DFT results

| Formula | Space group | System | Theory | Lattice parameter a [Å] | Lattice constant c [Å] | ρ$_{calc}$ [g/cc] | Average nearest-neighbor distance ⟨d$_{NN}$⟩ [Å] | Shortest La–neighbor distance in the first coordination shell [Å] | Maximum distance from La to its first-shell neighbors [Å] |
|---|---|---|---|---|---|---|---|---|---|
| La2PtAl3 | R-3m | at 0.5 GPa | DFT (r2SCAN) | 5.664 | 13.63 | 7.285 | 2.962 | 3.287 | 3.469 |